Mo3 Si1 (space group Pm-3n), interstitial niobium diffusion by RPBE on r2SCAN geometries (remark: not checked against measurements) → Em (3D) 1.56 eV, highest saddle-point energy along the Nb diffusion path relative to bulk Nb 8.39 eV, energy cost of the true interstitial over the most stable form, where it replaces a host atom on its site 1.05 eV, interstitial migration energy Em along a path that never takes a substitutional site 0.95 eV
solid C3H6NSb (SMILES [CH3][Sb]([CH3])[C]#N), molecular solid, C2/c, 4 f.u. per primitive cell by PBE0-D4//rev-vdW-DF2 (remark: the same calculation in rev-vdW-DF2 missed its lab check on differences between like compounds; melting and decomposition are ignored) → decimal logarithm of the saturated vapour pressure in Pa at 25 °C 0.2, decimal logarithm of the saturated vapour pressure in Pa at 75 °C 2.3, decimal logarithm of the saturated vapour pressure in Pa at 125 °C 3.8, subl. temp. (VP = 1 mmHg) 344 K
reaction Pt(CH2CHCH2)2(g) + O3(g) → Pt(s) + 2 CH2CCH2(g) + O2(g) + H2O(g) by r2SCAN+rVV10//rev-vdW-DF2 (remark: this method missed its lab check, putting depositions too far uphill) → electronic reaction energy ΔEr -2.26 eV, Gibbs free energy change at 200 °C for gaseous reactants and products each at 1 bar -3.99 eV, Gibbs free energy change at 300 °C for gaseous reactants and products each at 1 bar -4.32 eV, Gibbs free energy change at 400 °C for gaseous reactants and products each at 1 bar -4.65 eV
N on O's site near the interface of SiO2 on Si(001), 5.5 Å into the amorphous SiO2 from interface 2, at a site bonded to 2 Si, Fermi level at the VBM of Si, against N2 molecules and O2 molecules by HSE06 (remark: one site in one model; not checked against measurements) → E_f (q = 0) 5.37 eV, E_f (q = -1) 5.44 eV
single oxygen vacancy near the interface between (100)-oriented orthorhombic HfO2 and the amorphous SiO2 beneath it, interface 1 + 0.3 Å into o-HfO2, 2 hafnium + 1 silicon neighbours by HSE06 (remark: one site in one model; this method missed its lab check) → effective correlation energy U for defect charge q = -1 0.09 eV
the reaction MoF5* → MoF4* + F* on Mo(110) precovered with 14.3 Al per nm², 1.12 nm² cell by optB88-vdW//rev-vdW-DF2 (remark: the same calculation in rev-vdW-DF2 missed its lab check on clean surfaces' barriers) → ETS − E(gas-phase reactant) -3.83 eV, change in apparent activation energy relative to the clean surface, both measured from the gas phase 0.16 eV
amorphous GaZnO_x (Ga/Zn = 1/5), O atom (bonded to 2 Ga and 1 Zn; 2.99 Å from the defect) at an O vacancy holding two H (charge 0; as two H on metals; the missing O was bonded to 2 Ga and 1 Zn; nearest metals Ga at 1.8 Å, Zn at 2.0 Å, Ga at 2.8 Å, Zn at 3.2 Å and Zn at 3.3 Å) by HSE06 on r2SCAN geometries (remark: such values missed their lab check; a learned potential made the glass; includes a lasting rearrangement of the glass) → ¹⁷O quadrupolar coupling constant C_Q 5.90 MHz
C on Ga's site with added H near the interface of Al2O3 on GaN(0001), 5.9 Å into the GaN from interface 1, the Ga face, (0001), of GaN against Al2O3 by r²SCAN (remark: one site in one model; not checked against measurements) → binding energy (positive if bound) relative to interstitial H 5.1 Å into the GaN, Fermi level at the CBM of GaN 2.86 eV
amorphous Si3N4 surface with 4.3 F/nm² and 4.3 NH/nm², etch step F2(g) → F (on a further H) + F (on a further N), with the surface's N-H parted, which frees HF (the first reaction of F2 near the Si-N back bond of (*N)3SiF), near the site: one N that starts bonded to Si at 1.74, Si at 1.77 and Si at 1.79 Å, 1.16 nm² cell by RPBE//r2SCAN+rVV10 (remark: not checked against measurements; one patch of a glass that a learned potential made; one site of one small amorphous model; the surface is metastable, as it has a lower form) → pre-reaction adsorption energy (negative = favorable) -0.01 eV
amorphous InGaO_x (In/Ga = 3/1), O atom (bonded to 3 In; 2.62 Å from the defect) at interstitial H (charge -1; as H on metal; nearest metals In at 1.7 Å, In at 2.0 Å, In at 3.0 Å, In at 3.3 Å and In at 3.4 Å) by r²SCAN (remark: such values missed their lab check; a learned potential made the glass; usually not the lowest form at this charge) → ¹⁷O quadrupolar coupling constant C_Q 4.97 MHz, quadrupolar asymmetry 0.31
Mo–N bond breaking by HF2⁻(aq) in the MoO2(OH)-NHMoO2OH cluster model of an oxidized Mo nitride surface, extra explicit H2O: 3, etchant: 1 mol/L, path: alternative to lowest found, mechanism: metal binds incoming group first by r2SCAN-D4/SMD//B3LYP-D4 (remark: this method missed its lab check; the metal has fewer neighbors than in many solids, so may react far more easily than its film; the metal may hold too few waters; ωB97M-V's barriers on metals are below measured ones; forms with a further bridge, which can be much lower, were left out) → overall free-energy barrier ΔG‡ (25 °C, largest climb from the reactants or any earlier minimum) 23.7 kJ mol⁻¹
TaP (space group I41md), free-standing 2.05 nm diameter [100] nanowire, 70 atoms per repeat, as Ta35P35, 300 K, current along the wire by PBEsol on rescaled r2SCAN geometries (remark: not checked against measurements; partly reconstructed from the ideal cut; the k-mesh may miscount a channel) → ballistic electrical conductance for a chemical potential shift of -0.2 eV 7.83 G₀, ballistic electrical conductance for a chemical potential shift of -0.1 eV 8.83 G₀, ballistic electrical conductance for a chemical potential shift of +0.1 eV 10.0 G₀, ballistic electrical conductance for a chemical potential shift of +0.2 eV 10.6 G₀